Crystal	Symmetry	System	Theory	Remark	Result
reaction Pt(CH2CHCH2)2* → Pt(CH2CHCH2)(CH2CHCH)* + H* on Si-terminated PtSi(011) (axes b < a < c) precovered with 5.7 I per nm²	-	1.58 nm² cell	RPBE//rev-vdW-DF2	only an estimate, as no saddle converged	transition-state level on the energy profile, with the gas-phase reactant as zero 3.62 eV; ΔEa,app (covered − clean), with gas-phase reference states 5.09 eV
clean Pt(111) surface	-	F atom (bonded to Pt of the surface) of the adsorbed product of the step WF6 → WF5* + F*, coverage 0.94 per nm²	r2SCAN on r2SCAN+rVV10 geometries	the program warned about the relaxation's electronic state; the product may have lower forms	initial-state Bader charge of F (no core hole) -0.54 e; F Bader charge (core-hole state, incl. hole charge) 0.01 e; adsorbate's uptake of Bader electrons in response to core ionisation (overstates the charge transfer) 0.50
N vacancy with added H near the interface of Si3N4 on the polar faces of GaN	-	1.4 Å into the GaN from interface 1, the Ga face, (0001), of GaN against Si3N4	HISS	one site in one model; the passivant doesn't stay bonded at the defect; its depth differs with its charge; not checked against measurements	binding energy Eb referenced to an isolated H atom, positive for a bound state, with the defect charge unchanged at +3 3.58 eV; binding energy Eb referenced to an isolated H atom, positive for a bound state, with the defect charge unchanged at +2 4.11 eV; binding energy relative to an isolated H atom (positive if bound) with the Fermi level at the valence band maximum of GaN 4.22 eV; energy gain on capture of a neutral H atom from vacuum (Fermi level at the centre of the GaN gap, positive if exothermic) 2.86 eV
MoF4···SiCl3F product complex formed by gas-phase abstraction from MoF5 by SiCl3	-	triplet	r2SCAN-D4//ωB97X-D3(BJ)	not checked against measurements	enthalpy at 298 K with respect to the infinitely separated reactants -237.2 kJ mol⁻¹
amorphous In-Ga oxide (In:Ga = 1:2)	-	In atom (neighbours O at 2.06, 2.12, 2.14, 2.21 and 2.29 Å; nearest metal In at 3.12 Å; 2.2 Å from the defect) at an O vacancy (charge +2; the missing O was bonded to 2 In and 1 Ga; nearest metals In at 2.2 Å, In at 2.3 Å, Ga at 2.8 Å, Ga at 3.3 Å and Ga at 3.5 Å)	HSE06 ΔSCF on r2SCAN geometries	not checked against measurements; a learned potential made the glass; includes a lasting rearrangement of the glass; without the cell's charged background, about 0.2 eV higher per unit of positive charge	In 3d binding energy relative to the average for indium in the defect-free film 0.67 eV
A-La2O3	-	C_La defect, net spin 1 μB at charge +2 and 0 μB at charge +1	HISS	the same atoms are lower as another defect; such values missed their lab check	E_rel (q = +2, from the q = +1 geometry) 1.22 eV; Huang–Rhys factor for lattice relaxation after the charge-state change +1 → +2, evaluated in charge state +2 47; ħΩ (charge +2, +2/+1 configuration coordinate) 22 meV; E_rel (q = +1, from the q = +2 geometry) 1.46 eV; Huang–Rhys factor for lattice relaxation after the charge-state change +2 → +1, evaluated in charge state +1 53; ħΩ (charge +1, +2/+1 configuration coordinate) 24 meV
4H-SiC	-	Mg_Si-N_C pair, 4H polytype, charge +1, spin 1, on the hexagonal site of C and the quasi-cubic site of Si, about Cs symmetry, nucleus: C with 4 Si at 1.88 to 1.90 Å, 2.9 Å from the atom with the most spin, mean of 2 alike	PBEsol on HSE06 geometries	-	isotropic ¹³C hyperfine coupling constant 3.40 MHz; dipolar part of the ¹³C hyperfine interaction, (A∥ − A_iso)/2 2.85 MHz; spin density integrated over the atom's Voronoi cell 0.058 electrons
alpha-Al2O3	R-3c	La on Al's site next to interstitial H, charge 0, spin 1/2, about C1 symmetry, nucleus: O with 4 Al at 1.88 to 2.02 Å and 1 H at 2.00 Å, 2.0 Å from the atom with the most spin	DD-PBE0 on HSE06 geometries	this charge is never the stable one	isotropic hyperfine parameter a for ¹⁷O -46.9 MHz; axial component of the ¹⁷O hyperfine tensor, (A∥ − A_iso)/2 -10.2 MHz; ¹⁷O quadrupolar coupling constant CQ 2.17 MHz; spin density integrated over the atom's Voronoi cell 0.056 electrons